{"formula": "Mg2PbH6", "sg": "P4/mmm", "xc": "PET-OMAD-S (machine-learned potential)", "energy of formation [eV per atom]": 0.08}
{"formula": "Ga4NP2As", "sg": "Cm", "xc": "PBEsol", "energy of formation [eV per atom]": -0.29}